DFT results

[r²SCAN] Al1 B3 P4 (C2/m, no. 12), 2D slab, 2L: theoretical energy band gap = 0.42 eV
[PBE] (110) Ag1 Pt2 Zn1 surface (P4/mmm, no. 123), film thickness 4.0 Å: theoretical energy band gap = 0.00 eV